We ran HSE06+D3(BJ) on a free-standing 2D crystal of Sb$_{6}$S$_{4}$Te$_{5}$ (Cm) (1L nanosheet) (remark: doubtful: it includes the strain energy of another functional's geometry) and found that its ΔE$_{f}$ is -0.07 eV atom⁻¹.
When a free-standing 2D crystal of ordered CoTeCl$_{0.5}$Br$_{0.5}$ (Pmm2) (1L nanosheet) is calculated with r2SCAN+rVV10, the ΔE$_{f}$ is -0.36 eV atom⁻¹.